Pt2Re2Se5Te3 (space group P3m1, no. 156) / LDA (remark: doubtful) / magnetic moment per atom 0.00 Bohr magnetons per atom
TaNb2Co2Al7 (space group Cm, no. 8), +1.5% uniaxial strain along [010] / r2SCAN / mean density of states in a window of roughly ±0.4 eV centred on EF 0.615 states/eV per atom / strain-induced change in total energy 2.904 meV per atom / σ (uniaxial, tension positive) 4.210 GPa